First-principles data

LiRuIn2 (110) [Fm-3m, no. 225], top layer LiRuIn2, then LiRuIn2 / r2SCAN meta-GGA / γ_surf 1.0 J m⁻²
InF3 (01-12) [R-3c, no. 167], top layer half a layer of F, then F and In / r2SCAN meta-GGA / γ_surf 0.8 J m⁻²
DyMg (111) [Pm-3m, no. 221], top layer half a layer of Mg, then Dy / r2SCAN meta-GGA / γ_surf 1.2 J m⁻²
SrSeO3 (011) [Pnma, no. 62], top layer O, then Sr / r2SCAN meta-GGA / γ_surf 0.3 J m⁻²